MACE-MPA-0+D3(BJ) (machine-learned potential) predicts that GaInSSe (R3m) ((0001) plane strained biaxially by -1.6%) has a strain energy Es of 4.637 meV atom⁻¹ and a mean biaxial stress (tension positive) of -1.826 GPa.
GGA-PBE gives CdHgCs4Te2 (R-3m) ((0001) plane strained biaxially by -2%) a strain energy Es of 3.290 meV atom⁻¹ and a mean biaxial stress (tension positive) of -0.538 GPa.
GGA-PBE gives NiIrTi2Si2 (P2_1/m) (+0.75% axial strain in the [001] direction) a strain energy Es of 0.472 meV atom⁻¹ and a uniaxial stress (tension positive) of 1.732 GPa.
r²SCAN predicts that SnTiBa2O6 (P4/mmm) (+4.5% axial strain in the [110] direction) has a strain energy Es of 21.01 meV atom⁻¹ and a uniaxial stress (tension positive) of 11.20 GPa.
GGA-PBEsol predicts that Pb2Cs2Cl5Br (Cmmm) (shear strain of +4.5% between the [010] and [100] directions) has a strain energy Es of 0.702 meV atom⁻¹ and a shear component of the stress tensor of 0.141 GPa.
PET-MAD-S 1.6 (machine-learned potential) predicts that 2H-SiC (P6_3mc) (+2.4% biaxial (10-10) strain at constant perpendicular cell length) has a strain energy Es of 19.05 meV atom⁻¹ and a mean biaxial stress (tension positive) of 11.80 GPa.
GGA-PBE gives AlCoMnNb (F-43m) ((001) plane strained biaxially by -0.5%) (remark: doubtful: it includes the strain energy of another functional's geometry) a strain energy Es of 3.885 meV atom⁻¹.
EAM (force field) gives AuMg3 (P6_3/mmc) (+1.6% biaxial (0001) strain at constant perpendicular cell length) a strain energy Es of 4.416 meV atom⁻¹ and a mean biaxial stress (tension positive) of 1.846 GPa.
PET-OMat-S (machine-learned potential) predicts that MnHfSr2O6 (P4/mmm) ((001) plane strained biaxially by -2.4%) (remark: not the ground state) has a strain energy Es of 16.68 meV atom⁻¹ and a mean biaxial stress (tension positive) of -8.963 GPa.
PET-OMat-S+D3(BJ) (machine-learned potential) predicts that Ga4In4S3Se5 (P3m1) (shear strain of +4.5% between the [1-100] and [0001] directions) has a strain energy Es of 1.200 meV atom⁻¹ and a shear component of the stress tensor of 0.285 GPa.
GGA-PBEsol predicts that CuPt-ordered Ga2PAs (R3m) (+1.5% biaxial strain in the (11-20) plane, other dimensions held) has a strain energy Es of 5.483 meV atom⁻¹ and a mean biaxial stress (tension positive) of 2.654 GPa.
GGA-PBEsol gives SnGeSi10 (Cm) ((001) plane strained biaxially by -1.2%) a strain energy Es of 3.671 meV atom⁻¹ and a mean biaxial stress (tension positive) of -2.284 GPa.